First-principles data

HSE06+SOC gives electron transport in HfNb₃O₆ in #148 a thermopower at 300 K for a doping level of 1e+18 cm⁻³ of -730 μV/K, a thermopower at 300 K for a doping level of 1e+19 cm⁻³ of -531 μV/K, a thermopower at 300 K for a doping level of 1e+20 cm⁻³ of -333 μV/K and a thermopower at 300 K for a doping level of 1e+21 cm⁻³ of -136 μV/K. r²SCAN+SOC predicts that p-type conduction in Ca₄Ta₂O₉ in #165 (remark: The holes are so heavy that they may hop rather than move in bands, which the calculation assumes) has a thermopower at 300 K for a doping level of 1e+18 cm⁻³ of 817 μV/K, a thermopower at 300 K for a doping level of 1e+19 cm⁻³ of 619 μV/K, a thermopower at 300 K for a doping level of 1e+20 cm⁻³ of 420 μV/K and a thermopower at 300 K for a doping level of 1e+21 cm⁻³ of 219 μV/K. r²SCAN+SOC predicts that p-type conduction in distrontium cerium oxide in #55 has a thermopower at 300 K for a doping level of 1e+18 cm⁻³ of 646 μV/K, a thermopower at 300 K for a doping level of 1e+19 cm⁻³ of 449 μV/K, a thermopower at 300 K for a doping level of 1e+20 cm⁻³ of 260 μV/K and a thermopower at 300 K for a doping level of 1e+21 cm⁻³ of 120 μV/K. HSE06+SOC predicts that electron transport in Cu₂HgSnS₄ in #31 has a thermopower at 300 K for a doping level of 1e+18 cm⁻³ of -222 μV/K, a thermopower at 300 K for a doping level of 1e+19 cm⁻³ of -79 μV/K and a thermopower at 300 K for a doping level of 1e+20 cm⁻³ of -24 μV/K. HSE06+SOC predicts that electron transport in plumboselite (Pb₃O₂(SeO₃)) has a thermopower at 300 K for a doping level of 1e+18 cm⁻³ of -429 μV/K, a thermopower at 300 K for a doping level of 1e+19 cm⁻³ of -241 μV/K, a thermopower at 300 K for a doping level of 1e+20 cm⁻³ of -123 μV/K and a thermopower at 300 K for a doping level of 1e+21 cm⁻³ of -66 μV/K. HSE06+SOC predicts that electrons in C12H16Br2N2Na2O7S2 in C2 (remark: The electrons are so heavy that they may hop rather than move in bands, which the calculation assumes) has a thermopower at 300 K for a doping level of 1e+18 cm⁻³ of -765 μV/K, a thermopower at 300 K for a doping level of 1e+19 cm⁻³ of -566 μV/K, a thermopower at 300 K for a doping level of 1e+20 cm⁻³ of -368 μV/K and a thermopower at 300 K for a doping level of 1e+21 cm⁻³ of -163 μV/K. r²SCAN+SOC predicts that p-type conduction in MgAl₄O₇ in #15 has a thermopower at 300 K for a doping level of 1e+18 cm⁻³ of 666 μV/K, a thermopower at 300 K for a doping level of 1e+19 cm⁻³ of 469 μV/K, a thermopower at 300 K for a doping level of 1e+20 cm⁻³ of 278 μV/K and a thermopower at 300 K for a doping level of 1e+21 cm⁻³ of 123 μV/K. r²SCAN+SOC predicts that p-type conduction in LiN₃·H₂O in #193 has a thermopower at 300 K for a doping level of 1e+18 cm⁻³ of 598 μV/K, a thermopower at 300 K for a doping level of 1e+19 cm⁻³ of 401 μV/K, a thermopower at 300 K for a doping level of 1e+20 cm⁻³ of 208 μV/K and a thermopower at 300 K for a doping level of 1e+21 cm⁻³ of 52 μV/K. r²SCAN+SOC predicts that p-type conduction in Y₄Hf₃O₁₂ in #2 (remark: The holes are so heavy that they may hop rather than move in bands, which the calculation assumes) has a thermopower at 300 K for a doping level of 1e+18 cm⁻³ of 753 μV/K, a thermopower at 300 K for a doping level of 1e+19 cm⁻³ of 554 μV/K, a thermopower at 300 K for a doping level of 1e+20 cm⁻³ of 356 μV/K and a thermopower at 300 K for a doping level of 1e+21 cm⁻³ of 162 μV/K. r²SCAN+SOC gives electron transport in Hg₃S₂F₂ in #199 a thermopower at 300 K for a doping level of 1e+18 cm⁻³ of -361 μV/K, a thermopower at 300 K for a doping level of 1e+19 cm⁻³ of -175 μV/K and a thermopower at 300 K for a doping level of 1e+20 cm⁻³ of -51 μV/K. r²SCAN+SOC gives p-type conduction in YAlGeO₅ in #55 (remark: The holes are so heavy that they may hop rather than move in bands, which the calculation assumes) a thermopower at 300 K for a doping level of 1e+18 cm⁻³ of 781 μV/K, a thermopower at 300 K for a doping level of 1e+19 cm⁻³ of 583 μV/K, a thermopower at 300 K for a doping level of 1e+20 cm⁻³ of 385 μV/K and a thermopower at 300 K for a doping level of 1e+21 cm⁻³ of 189 μV/K. r²SCAN+SOC gives holes in K2TiO3 in Cmcm a thermopower at 300 K for a doping level of 1e+18 cm⁻³ of 688 μV/K, a thermopower at 300 K for a doping level of 1e+19 cm⁻³ of 491 μV/K, a thermopower at 300 K for a doping level of 1e+20 cm⁻³ of 297 μV/K and a thermopower at 300 K for a doping level of 1e+21 cm⁻³ of 141 μV/K. HSE06+SOC gives electron transport in SrGaAlS₄ in #125 a thermopower at 300 K for a doping level of 1e+18 cm⁻³ of -378 μV/K, a thermopower at 300 K for a doping level of 1e+19 cm⁻³ of -190 μV/K and a thermopower at 300 K for a doping level of 1e+20 cm⁻³ of -58 μV/K. HSE06+SOC gives holes in CaAl2Ge2 in P-3m1 a thermopower at 300 K for a doping level of 1e+18 cm⁻³ of -64 μV/K, a thermopower at 300 K for a doping level of 1e+19 cm⁻³ of -57 μV/K, a thermopower at 300 K for a doping level of 1e+20 cm⁻³ of 41 μV/K and a thermopower at 300 K for a doping level of 1e+21 cm⁻³ of 25 μV/K. r²SCAN+SOC gives p-type conduction in InAsF₆ in #148 (remark: The holes are so heavy that they may hop rather than move in bands, which the calculation assumes) a thermopower at 300 K for a doping level of 1e+18 cm⁻³ of 793 μV/K, a thermopower at 300 K for a doping level of 1e+19 cm⁻³ of 594 μV/K, a thermopower at 300 K for a doping level of 1e+20 cm⁻³ of 396 μV/K and a thermopower at 300 K for a doping level of 1e+21 cm⁻³ of 198 μV/K. r²SCAN+SOC gives electrons in Li2BaSi in Pmmn (remark: The undoped crystal's own electrons and holes change the coefficient by 10 μV/K or more up to 10²⁰ per cm³ at 300 K, up to 10²⁰ at 600 K and up to 10²⁰ at 900 K, and the second set's often at heavier doping and lower temperature too. Those values, of which some even have their sign reversed, hang on the overlap, and on giving electrons and holes the same relaxation time. r2SCAN can close a real gap. HSE06 gives these bands no gap) a thermopower at 300 K for a doping level of 1e+18 cm⁻³ of 13 μV/K, a thermopower at 300 K for a doping level of 1e+19 cm⁻³ of 12 μV/K, a thermopower at 300 K for a doping level of 1e+20 cm⁻³ of -1 μV/K and a thermopower at 300 K for a doping level of 1e+21 cm⁻³ of -21 μV/K. HSE06+SOC gives p-type conduction in CsNa₃Li₁₂Ge₄O₁₆ in #87 a thermopower at 300 K for a doping level of 1e+18 cm⁻³ of 686 μV/K, a thermopower at 300 K for a doping level of 1e+19 cm⁻³ of 488 μV/K, a thermopower at 300 K for a doping level of 1e+20 cm⁻³ of 292 μV/K and a thermopower at 300 K for a doping level of 1e+21 cm⁻³ of 109 μV/K. r²SCAN+SOC gives electron transport in ammonium lithium monofluorophosphate in #14 a thermopower at 300 K for a doping level of 1e+18 cm⁻³ of -412 μV/K, a thermopower at 300 K for a doping level of 1e+19 cm⁻³ of -220 μV/K and a thermopower at 300 K for a doping level of 1e+20 cm⁻³ of -73 μV/K. r²SCAN+SOC predicts that p-type conduction in AuAsS in #29 (remark: The undoped crystal's own electrons and holes change the coefficient by 10 μV/K or more up to 10¹⁸ per cm³ at 600 K and up to 10¹⁹ at 900 K, and the second set's often at heavier doping and lower temperature too. Those values hang on the gap, and on giving electrons and holes the same relaxation time. r2SCAN usually makes a gap too narrow. HSE06 gives these bands a gap of 0.84 eV) has a thermopower at 300 K for a doping level of 1e+18 cm⁻³ of 549 μV/K, a thermopower at 300 K for a doping level of 1e+19 cm⁻³ of 352 μV/K, a thermopower at 300 K for a doping level of 1e+20 cm⁻³ of 171 μV/K and a thermopower at 300 K for a doping level of 1e+21 cm⁻³ of 45 μV/K. r²SCAN+SOC gives p-type conduction in strontium trisulfide in #41 a thermopower at 300 K for a doping level of 1e+18 cm⁻³ of 454 μV/K, a thermopower at 300 K for a doping level of 1e+19 cm⁻³ of 260 μV/K, a thermopower at 300 K for a doping level of 1e+20 cm⁻³ of 98 μV/K and a thermopower at 300 K for a doping level of 1e+21 cm⁻³ of 25 μV/K. r²SCAN+SOC gives p-type conduction in CaLu₂O₄ in #227 (remark: The holes are so heavy that they may hop rather than move in bands, which the calculation assumes) a thermopower at 300 K for a doping level of 1e+18 cm⁻³ of 715 μV/K, a thermopower at 300 K for a doping level of 1e+19 cm⁻³ of 517 μV/K, a thermopower at 300 K for a doping level of 1e+20 cm⁻³ of 327 μV/K and a thermopower at 300 K for a doping level of 1e+21 cm⁻³ of 170 μV/K. r²SCAN+SOC gives electrons in BeCN2 in I-42d a thermopower at 300 K for a doping level of 1e+18 cm⁻³ of -548 μV/K, a thermopower at 300 K for a doping level of 1e+19 cm⁻³ of -351 μV/K, a thermopower at 300 K for a doping level of 1e+20 cm⁻³ of -167 μV/K and a thermopower at 300 K for a doping level of 1e+21 cm⁻³ of -58 μV/K. HSE06 gives electrons in rock-salt PrN in Fm-3m a thermopower at 300 K for a doping level of 1e+18 cm⁻³ of -403 μV/K, a thermopower at 300 K for a doping level of 1e+19 cm⁻³ of -213 μV/K and a thermopower at 300 K for a doping level of 1e+20 cm⁻³ of -70 μV/K. r²SCAN+SOC predicts that holes in In2Se3 in P-3m1 (remark: The undoped crystal's own electrons and holes change the coefficient by 10 μV/K or more up to 10¹⁸ per cm³ at 300 K, up to 10²⁰ at 600 K and up to 10²⁰ at 900 K, and the second set's often at heavier doping and lower temperature too. Those values, of which some even have their sign reversed, hang on the gap, and on giving electrons and holes the same relaxation time. r2SCAN usually makes a gap too narrow. HSE06 gives these bands a gap of 0.60 eV) has a thermopower at 300 K for a doping level of 1e+18 cm⁻³ of 555 μV/K, a thermopower at 300 K for a doping level of 1e+19 cm⁻³ of 486 μV/K, a thermopower at 300 K for a doping level of 1e+20 cm⁻³ of 290 μV/K and a thermopower at 300 K for a doping level of 1e+21 cm⁻³ of 104 μV/K. HSE06+SOC gives electron transport in Ba₃Ti₂O₇ in #139 a thermopower at 300 K for a doping level of 1e+18 cm⁻³ of -520 μV/K, a thermopower at 300 K for a doping level of 1e+19 cm⁻³ of -323 μV/K, a thermopower at 300 K for a doping level of 1e+20 cm⁻³ of -143 μV/K and a thermopower at 300 K for a doping level of 1e+21 cm⁻³ of -26 μV/K. HSE06+SOC predicts that holes in RbBO2 in R-3c (remark: The holes are so heavy that they may hop rather than move in bands, which the calculation assumes) has a thermopower at 300 K for a doping level of 1e+18 cm⁻³ of 735 μV/K, a thermopower at 300 K for a doping level of 1e+19 cm⁻³ of 537 μV/K, a thermopower at 300 K for a doping level of 1e+20 cm⁻³ of 341 μV/K and a thermopower at 300 K for a doping level of 1e+21 cm⁻³ of 161 μV/K. HSE06+SOC gives p-type conduction in B-niobia a thermopower at 300 K for a doping level of 1e+18 cm⁻³ of 663 μV/K, a thermopower at 300 K for a doping level of 1e+19 cm⁻³ of 465 μV/K, a thermopower at 300 K for a doping level of 1e+20 cm⁻³ of 269 μV/K and a thermopower at 300 K for a doping level of 1e+21 cm⁻³ of 100 μV/K. HSE06+SOC gives electron transport in lithium orthogermanate in #63 a thermopower at 300 K for a doping level of 1e+18 cm⁻³ of -421 μV/K, a thermopower at 300 K for a doping level of 1e+19 cm⁻³ of -229 μV/K and a thermopower at 300 K for a doping level of 1e+20 cm⁻³ of -78 μV/K. HSE06+SOC predicts that electron transport in Ta₂Rh₂InSb in #122 has a thermopower at 300 K for a doping level of 1e+18 cm⁻³ of -472 μV/K, a thermopower at 300 K for a doping level of 1e+19 cm⁻³ of -282 μV/K, a thermopower at 300 K for a doping level of 1e+20 cm⁻³ of -123 μV/K and a thermopower at 300 K for a doping level of 1e+21 cm⁻³ of -35 μV/K. r²SCAN+SOC gives p-type conduction in CuPtGaO₄ in #74 (remark: The undoped crystal's own electrons and holes change the coefficient by 10 μV/K or more up to 10¹⁹ per cm³ at 600 K and up to 10²⁰ at 900 K, and the second set's often at heavier doping and lower temperature too. Those values, of which some even have their sign reversed, hang on the gap, and on giving electrons and holes the same relaxation time. r2SCAN usually makes a gap too narrow. HSE06 gives these bands a gap of 1.43 eV; The holes are so heavy that they may hop rather than move in bands, which the calculation assumes) a thermopower at 300 K for a doping level of 1e+18 cm⁻³ of 728 μV/K, a thermopower at 300 K for a doping level of 1e+19 cm⁻³ of 531 μV/K, a thermopower at 300 K for a doping level of 1e+20 cm⁻³ of 336 μV/K and a thermopower at 300 K for a doping level of 1e+21 cm⁻³ of 168 μV/K. r²SCAN+SOC gives electron transport in CaAgBi in #194 (remark: The undoped crystal's own electrons and holes change the coefficient by 10 μV/K or more up to 10²⁰ per cm³ at 300 K, up to 10²¹ at 600 K and up to 10²¹ at 900 K, and the second set's often at heavier doping and lower temperature too. Those values hang on the overlap, and on giving electrons and holes the same relaxation time. r2SCAN can close a real gap. HSE06 gives these bands no gap) a thermopower at 300 K for a doping level of 1e+18 cm⁻³ of -39 μV/K, a thermopower at 300 K for a doping level of 1e+19 cm⁻³ of -39 μV/K, a thermopower at 300 K for a doping level of 1e+20 cm⁻³ of -39 μV/K and a thermopower at 300 K for a doping level of 1e+21 cm⁻³ of -32 μV/K. HSE06+SOC predicts that p-type conduction in Hf₂ZrSe₆ in #12 has a thermopower at 300 K for a doping level of 1e+18 cm⁻³ of 393 μV/K, a thermopower at 300 K for a doping level of 1e+19 cm⁻³ of 207 μV/K, a thermopower at 300 K for a doping level of 1e+20 cm⁻³ of 89 μV/K and a thermopower at 300 K for a doping level of 1e+21 cm⁻³ of 29 μV/K.